DFT results

## RbNa2AuO2 (Pnnm), (001) surface, 10.1 Å film
HSE06 hybrid DFT results
calculated band gap: 2.1 eV

## Rh3Ni(100) (I4/mmm), 5.6 Å film
r2SCAN meta-GGA results
density of states within about 0.2 eV of the Fermi level: 1.462 states/eV per atom
spin polarisation near the Fermi level: -4.53 %
largest spin moment on one atom: 1.029 μB